Simulation summary

According to HISS, LiSrZnF6 [P312] ((0001) in-plane biaxial strain of +1.5%) has a density of electronic states g(E) within roughly 0.2 eV on either side of the Fermi level of 0.983 states/eV per atom, a strain-induced change in total energy of 1.603 meV atom⁻¹ and a mean in-plane normal stress in the tension-positive convention of 1.205 GPa.
According to DFT-PBEsol, AuSi [Pnma] (on the lattice of AuAl) has a density of electronic states g(E) within roughly 0.2 eV on either side of the Fermi level of 0.382 states/eV per atom.
According to DFT-PBEsol, IrNi [P4/mmm] has a density of electronic states g(E) within roughly 0.2 eV on either side of the Fermi level of 1.156 states/eV per atom, a ⟨v_F⟩ of 3.781 10⁵ m/s, a polarization-averaged intraband plasma energy of 7.314 eV, an in-plane Drude plasma frequency of 7.540 eV, a c-axis Drude plasma frequency of 6.840 eV and an orientationally averaged ρλ figure of merit of 4.781 10⁻¹⁶ Ω m².
According to WC, Co3InAl2 [P4/mmm] has a density of electronic states g(E) within roughly 0.2 eV on either side of the Fermi level of 0.497 states/eV per atom.
According to DFT-HSE06, Co2GaBiO6 [R3] (remark: not the ground state) has a density of electronic states g(E) within roughly 0.2 eV on either side of the Fermi level of 0.098 states/eV per atom, a spin polarization near the Fermi level of 92.99 % and a maximum local spin moment of 2.678 μB.
At the DFT-r2SCAN level, TiAs [P63/mmc] (+4.5% strain along the [11-20] axis, no transverse cell relaxation) shows a density of electronic states g(E) within roughly 0.2 eV on either side of the Fermi level of 0.512 states/eV per atom, a strain-induced change in total energy of 20.84 meV atom⁻¹ and a uniaxial stress σ (positive in tension) of 8.242 GPa.
According to WC, Mg2ZnIn [Cmmm] (same cell size and shape as Mg2AuIn) has a density of electronic states g(E) within roughly 0.2 eV on either side of the Fermi level of 0.396 states/eV per atom.
According to DFT-PBEsol, omega-Zr [P6/mmm] has a density of electronic states g(E) within roughly 0.2 eV on either side of the Fermi level of 0.990 states/eV per atom and a ⟨v_F⟩ of 3.323 10⁵ m/s.
At the r2SCAN-L level, BaPdGe3 [I4mm] (at p = 1 GPa) shows a density of electronic states g(E) within roughly 0.2 eV on either side of the Fermi level of 0.409 states/eV per atom.
At the HSEsol level, Ag ((111) in-plane biaxial strain of -1.5%) shows a density of electronic states g(E) within roughly 0.2 eV on either side of the Fermi level of 0.229 states/eV per atom and a ⟨v_F⟩ of 16.31 10⁵ m/s.
At the revTPSS level, B20 NiSi [P213] shows a density of electronic states g(E) within roughly 0.2 eV on either side of the Fermi level of 0.330 states/eV per atom.
According to BLYP, Ti3Co2Ga3 [P-62m] has a density of electronic states g(E) within roughly 0.2 eV on either side of the Fermi level of 0.584 states/eV per atom.